{"formula": "YS on GaN(10-10)", "xc": "r²SCAN with HSE06 band edges", "remark": "this method failed its lab check", "E_c − E_F at the interface [eV]": 0.62, "E_F − E_v at the interface [eV]": 2.53}
{"formula": "Nb3Co in contact with amorphous HfO2", "xc": "r²SCAN with HSE06 band edges", "remark": "a learned potential made the glass; doubtful", "E_F − E_v at the interface [eV]": 4.106}
{"formula": "rhombohedral YOF(0001) covered by orthorhombic NiGe(101)", "xc": "r²SCAN+rVV10", "remark": "this method failed a lab check: work of separation", "ideal work of separation (W_sep) [J/m2]": 0.34}
{"formula": "ZrSe2 on HfNBr", "xc": "r²SCAN+rVV10", "areal binding energy [meV Å⁻²]": 13.56, "interlayer separation [Å]": 3.459, "interface dipole [eV]": 0.103}
{"formula": "Ti5Si3 on β-Ga2O3(001)", "xc": "r²SCAN with HSE06 band edges", "remark": "this method failed its lab check", "E_c − E_F at the interface [eV]": 0.00, "E_F − E_v at the interface [eV]": 4.18}
{"formula": "Sr0.5Pb0.5ZrO3/PbHfO3 heterostructure, strained to Sr0.5Pb0.5ZrO3 (001)", "xc": "a dielectric-dependent hybrid+SOC", "remark": "this method failed a lab check: barrier for electrons", "electron barrier from Sr0.5Pb0.5ZrO3 into PbHfO3 [eV]": -0.958}
{"formula": "chalcopyrite CuAlTe2(110) on top of tetragonal CuInSe2(110)", "xc": "r²SCAN+rVV10", "hole barrier from CuAlTe2 into CuInSe2 [eV]": 0.20}
{"formula": "crystalline Re3Mo on amorphous HfO2 with 7 O/nm² between them", "xc": "r2SCAN", "remark": "a learned potential made the glass; this method failed its lab check", "EWF [eV]": 4.749}